First-principles data

ordered InSe0.5S0.5, point defect P_Se in a sheet, 1-in-9 replacement by WC (remark: doubtful) => ionization potential 5.81 eV
rhodochrosite (MnCO3) (R-3c) by B3LYP => calculated widest gap near the Fermi level 5.287 eV, calculated gap between filled and empty levels 5.287 eV, largest spin moment on one atom 4.569 μB [observed: ordered moment = 5 μB (calcite, for Mn)]
CuZn (R-3m), (11-20) surface, 3.9 Å film by DFT (PBEsol) => density of states within about 0.2 eV of the Fermi level 0.423 states/eV per atom
α-tungstia (P4/nmm), point defect H_i^{0}, 32-atom supercell by DFT (PBE) => calculated widest gap near the Fermi level 0.329 eV, calculated gap between filled and empty levels 0.329 eV [observed: undoped WO3 (γ, monoclinic I): band gap = 2.6 eV (298 K)]
cubic strontium boride (Pm-3m), (110) slab, 5.9 Å thin film by PBE+D3(BJ) => work function 4.79 eV [observed: SrB6 (Pm-3m): work function = 2.67 eV (thermionic emitter)]
hexagonal titanium (P6/mmm), point defect Hf_Ti (11-fold site), 2.78% Hf doping by DFT (PBEsol) => density of states within about 0.4 eV of the Fermi level 1.131 states/eV per atom
tetragonal FeNiTlS2 (I-4m2) by DFT (PBE) (remark: not the ground state; doubtful: it includes the strain energy of another functional's geometry) => energy of formation -0.34 eV per atom
monoclinic ordered In0.25Ga0.5Al0.25P0.75Sb0.25 (Pm) by AM05 => energy of mixing from In3AlP3Sb and Ga3AlP3Sb in the R3m structure 20.60 meV/atom
niobium iron antimonide half-Heusler, (110) slab, 4.2 Å thin film by DFT (PBE) (remark: doubtful) => surface energy 1.80 J/m²
anatase-type zirconium(IV) oxide, point defect N_O, 1-in-20 replacement by vdW-DF => net spin moment of the cell 1 μB, largest spin moment on one atom 0.790 μB
C38-type manganese aluminum germanide, (100) slab, 3.9 Å thin film by DFT (PBE) => net moment 1.13 μB per atom
rhombohedral nickelous bromide (R-3m) by rVV10 => largest spin moment on one atom 1.409 μB [observed: ordered moment = 2 μB (CdCl2 type, for Ni)]